Simulation summary

Within PBEsol+DMFT, MAX-phase Nb<sub>2</sub>GaC (-1.2% biaxial strain in the (11-20) plane) is found to have a highest long-lived on-site d-electron moment in the paramagnetic (PM) phase of 0.083 Bohr magnetons, a max. instantaneous d moment of 1.693 Bohr magnetons and a quasiparticle mass renormalization of 1.081.
Within GGA-PBEsol, In<sub>3</sub>GaP<sub>2</sub>As<sub>2</sub> (Amm2) (+1.12% shear strain between [100] and [010]) (remark: doubtful: the differences between the cells may be largely numerical noise or rounding; without LO-TO splitting) is found to have a highest-frequency Γ mode without LO–TO splitting of 324 cm-1.
Within DD-r2SCANH, Ba4AsBr5 (Immm) is found to have a calculated energy band gap of 3.23 eV.
Mg<sub>2</sub>Pb<sub>3</sub>S<sub>5</sub> (R-3m) (+2% uniaxial strain along [1-100], other dimensions held) was studied in MACE-MPA-0 (machine-learned potential), where its lowest zone-center optical phonon frequency (negative if imaginary) equals 30.53 cm-1.
Within MACE-MPA-0 (machine-learned potential), SrNiSi (P4/nmm) is found to have an enthalpy of formation of -0.48 eV per atom.
Within GGA-PBEsol, LaSeF (R-3m) is found to have an elastic constant C<sub>13</sub> of 34.97 GPa, an elastic constant C<sub>33</sub> of 118.4 GPa, an elastic constant C<sub>44</sub> of 8.03 GPa, a Poisson's ratio from the Hill-averaged bulk and shear moduli of 0.361, a polycrystalline longitudinal sound velocity of 3.959 km s⁻¹ and a transverse acoustic velocity v<sub>T</sub> in polycrystalline form of 1.847 km s⁻¹.
CaPdAuGa2 (I-4m2) was studied in DFT-LDA, where its atomic volume equals 18.5 Å^3/atom.
KLaO<sub>2</sub> (P6<sub>3</sub>/mmc) was studied in r2SCAN+D3(BJ)-ATM (remark: without LO-TO splitting), where its highest-frequency Γ mode without LO–TO splitting equals 446 cm-1.
Cs<sub>3</sub>FBr<sub>2</sub> (P-3m1) was studied in SevenNet-0 (machine-learned potential), where its enthalpy of formation equals -2.10 eV per atom.
In<sub>2</sub>Al<sub>2</sub>PBi<sub>3</sub> (P3m1) was studied in SOGGA, where its modulus of rigidity (Hill average) equals 18.54 GPa, its Young's modulus E in the Hill approximation equals 49.00 GPa, its elastic constant C<sub>11</sub> equals 70.92 GPa, its elastic constant C<sub>12</sub> equals 36.24 GPa, its elastic constant C<sub>13</sub> equals 26.73 GPa and its elastic constant C<sub>33</sub> equals 90.81 GPa.
Within r2SCAN+D3(BJ), Pt<sub>2</sub>Se<sub>3</sub>Te (P3m1) (at 0.5 GPa) is found to have an atomic volume of 21.4 Å^3/atom.
Within TPSS, Nb<sub>5</sub>Si (Cmmm) is found to have a calculated energy band gap of 0.00 eV.
Within GGA-PBEsol, Pt<sub>4</sub>AlGa<sub>3</sub>Ge<sub>4</sub> (P-43m) (+2% uniaxial strain along [001], other dimensions held) is found to have a DOS near E<sub>F</sub> (about ±0.4 eV) of 0.318 states/eV per atom, an energy relative to the unstrained structure of 3.360 meV/atom and a uniaxial stress σ (positive in tension) of 3.073 GPa.
Within GGA-PBEsol, Ca<sub>4</sub>Zn<sub>3</sub>CdSi<sub>4</sub> (Imm2) (remark: doubtful: the cell and its end members may not have kept one structure) is found to have an excess enthalpy over a mechanical mixture of P63/mmc CaZnSi and P63/mmc CaCdSi of 9.548 meV/atom.
LuY<sub>2</sub>N<sub>3</sub> (Imm2) was studied in AM05, where its m<sub>e</sub>* equals 0.33 m0.
Within GGA-PBEsol, Ta2W2Mo (I4mm) (+3% uniaxial strain along [100]) is found to have an atomic volume of 16.5 Å^3/atom.